Within r2SCAN+D3(BJ), Cd3HgO4 (Pmmm) is found to have a calculated bandgap energy of 0.00 eV.